Computed values

1. ScY$_{2}$AlO$_{6}$ in R3, lattice fixed to that of ScIn$_{2}$AlO$_{6}$: MS2 calculated minimum direct band gap 5.124 eV
2. Pb3Zr2O7 in I4/mmm: DFT (PBEsol) electron band mass 0.40 mₑ
3. Hg3S2Se in I-4m2, on the lattice of Cd3S2Se: DFT (PBEsol) (remark: doubtful) elastic stiffness coefficient c$_{44}$ 18.95 GPa, ν (Hill average) 0.409, polycrystalline longitudinal sound velocity 3.195 km/s, polycrystalline transverse sound velocity 1.253 km/s, elastic Debye temperature θ$_{D}$ 142.9 K
4. InGa$_{2}$AlAs$_{4}$ in R3m, ε_[0001] = -1%, uniaxial: DFT (PBE) length of lattice vector a 4.146 angstrom, c 40.23 angstrom, volumetric mass density 4.831 g/cm³, ⟨d$_{NN}$⟩ 2.494 angstrom, shortest Al–neighbor distance in the first coordination shell 2.455 angstrom, longest center-to-vertex distance in the Al coordination polyhedron 2.512 angstrom
5. RbLaAl$_{2}$Ge$_{2}$ in Pmm2: PET-MAD-S 1.6 (machine-learned potential) formation enthalpy -0.36 eV atom⁻¹
6. Sn$_{2}$Hg$_{3}$Zn$_{3}$S$_{8}$ in P3m1: PET-OMAD-S (machine-learned potential) volume per atom 24.1 Å³/atom
7. CuAl$_{2}$ (copper dialuminide) in I4/mmm: DFT (PBEsol) electronic DOS in a window of about ±0.2 eV centered on the Fermi energy 0.348 states/eV per atom, mean Fermi speed 11.57 10⁵ m/s
8. AuCuSn$_{2}$ in Pmma: PET-OMat-S (machine-learned potential) volume per atom 21.8 Å³/atom
9. NaLiB$_{2}$O$_{4}$ in I-4, at 1.5 GPa: HSE06@PBE calculated minimum direct band gap 8.696 eV
10. CsCl-type potassium bromide: B3LYP calculated minimum direct band gap 5.955 eV [measured: KBr (Fm-3m): band gap = 7.4 eV]
11. cubic zinc sulfide, at 3 GPa: HSE06@PBE calculated minimum direct band gap 3.341 eV [measured: ZnS (sphalerite, F-43m) at ambient pressure: band gap = 3.6 eV]
12. orthorhombic lanthanum chromite, lattice fixed to that of YCrO$_{3}$: SevenNet-l3i5 (machine-learned potential) lowest q = 0 optical phonon frequency ν$_{opt}$ (minus sign if imaginary) 89.67 cm⁻¹
13. ordered Sn$_{0.5}$Ge$_{0.5}$O$_{2}$ in Cmmm, ε_[010] = -0.75%, uniaxial: HSE06@PBE calculated minimum direct band gap 2.382 eV
14. FeCo$_{2}$Pt in Cm, ε_[001] = -0.75%, uniaxial: SevenNet-l3i5 (machine-learned potential) volume per atom 12.3 Å³/atom
15. WReS$_{4}$ in P-6m2: SCAN (remark: doubtful: it includes the strain energy of another functional's geometry) formation enthalpy -0.57 eV atom⁻¹
16. ZrIr$_{3}$Si$_{3}$Ge in Pm: DFT (PBEsol) volume per atom 15.5 Å³/atom
17. K2MgFeF6 in C2/m: PET-OMat-S+D3(BJ) (machine-learned potential) lowest q = 0 optical phonon frequency ν$_{opt}$ (minus sign if imaginary) 97.77 cm⁻¹
18. WSSe, 2D slab, strained -2% along both in-plane axes: r2SCAN+SOC (remark: doubtful) ionization potential 4.98 eV
19. RuNi3Si4 in Pm: GFN1-xTB (tight binding) G$_{H}$ 42.25 GPa, Hill-averaged Young's modulus 111.9 GPa, ν (Hill average) 0.324, polycrystalline longitudinal sound velocity 5.327 km/s, polycrystalline transverse sound velocity 2.719 km/s, elastic Debye temperature θ$_{D}$ 375.0 K
20. HfSi$_{2}$C$_{3}$ in Cmc2$_{1}$: GW (G0W0 from PBE) calculated minimum direct band gap 0.517 eV
21. orthorhombic barium titanate, -1.2% (100) biaxial strain: r2SCAN meta-GGA elastic strain energy 2.404 meV per atom, mean biaxial stress (tension positive) -2.146 GPa
22. CaSn in Cmcm: PBE+D3(BJ) formation enthalpy -0.70 eV atom⁻¹ [measured: formation enthalpy = -0.824 eV/atom (298 K)]
23. Sc$_{5}$AlIn$_{2}$N$_{8}$ in P2, -0.75% (001) biaxial strain: DFT (PBE) electron band mass 0.45 mₑ
24. La$_{2}$PdNiGa$_{4}$ in Amm2, ε_[010] = +0.5%, uniaxial: revPBE electronic DOS in a window of about ±0.2 eV centered on the Fermi energy 0.688 states/eV per atom, elastic strain energy 0.261 meV per atom, applied uniaxial stress (σ > 0 for tension) 0.582 GPa